Computed values

hybrid DFT (HSE06) gives interstitial O near the interface of amorphous HfO2 on amorphous In2O3 (1.4 Å into the amorphous In2O3 from interface 1, bonded to 2 In + 1 O at charge +2, bonded to 4 In at charge -2) (remark: one site in one model; the glass itself may hold the carrier; includes a wider rearrangement of the stack; the defect moves or rebonds away from this site; not converged with the cell's size; its depth differs with its charge; this method missed its lab check; includes rebonding) a total mass-weighted displacement, +2/0 of 34.6 amu^½ Å.
HSE06 ΔSCF on r²SCAN geometries predicts that an O atom (of a hydroxyl; neighbours Ga at 1.88 Å (which has 4 O), Ga at 1.96 Å (6 O); H at 0.978 Å; 0.98 Å from the defect) at interstitial H (charge +1; as a hydroxyl; nearest metals Ga at 2.4 Å, Ga at 2.5 Å, Ga at 2.5 Å, Ga at 2.6 Å and Ga at 3.0 Å) in amorphous Ga2O3 (a-Ga2O3) (remark: a learned potential made the glass; without the cell's charged background, about 0.2 eV higher per unit of positive charge) has a core-electron binding energy shift ΔCEBE of O 1s from the O mean in the defect-free film of 1.29 eV.
TASK gives a Si vacancy near the interface of nitrided SiO2 on the polar faces of 4H-SiC (0.6 Å into the 4H-SiC from interface 1, the Si face, (0001), of 4H-SiC against nitrided SiO2, at a site bonded to 3 C + 1 N) (remark: one site in one model; the defect moves or rebonds away from this site; the same calculation in HSE06 missed its lab check) a thermodynamic charge-state transition energy (+2/+1) measured from the valence band top of 4H-SiC of 1.08 eV, a thermodynamic charge-state transition energy (+1/0) measured from the valence band top of 4H-SiC of 1.44 eV and a thermodynamic charge-state transition energy (0/-2) measured from the valence band top of 4H-SiC of 1.22 eV.
rev-vdW-DF2 gives the band of the Si-O stretch of OH bonded to Si (mixed with the bend of OH bonded to Si; motion of the slab's own bonds; the higher in wavenumber of 2 such; one mode per cell) at the reacting site before the step O-H* + Ir(MeCp)(chd) → O-Ir(chd)* + MeCpH (chd = 1,3-cyclohexadiene) on α-cristobalite SiO2(101) with 4.9 single silanols per nm² (1.6 nm² cell) (remark: not checked against measurements) an integrated IR absorption intensity per cell, polarised along the surface normal of 7.3 km/mol.